Crystal & Symmetry & System & Theory & Remark & Defect formation energy [eV] \\
\hline
Al₇AsP₆ & Imm2, orthorhombic & neutral vacancy on the aluminum sublattice (site 2 of 4), 28-atom cell, from the pure elements & HSE06 & doubtful: it includes the strain energy of another functional's geometry & 6.0 \\
AgAlMo₃Nb₃ & R3, rhombohedral & neutral niobium-on-molybdenum antisite, 32-atom cell, from the pure elements & PET-MAD-S 1.6 (machine-learned potential) & - & 0.0 \\
FeMo₄Ta₅ & P4/mmm, tetragonal & neutral vacancy on the tantalum sublattice (site 1 of 3), 40-atom cell, from the pure elements & r2SCAN & - & 5.0 \\
CS₅Y₅ & P1̄, triclinic & neutral vacancy on the yttrium sublattice (site 2 of 3), 33-atom cell, from the pure elements & r2SCAN & - & 3.9 \\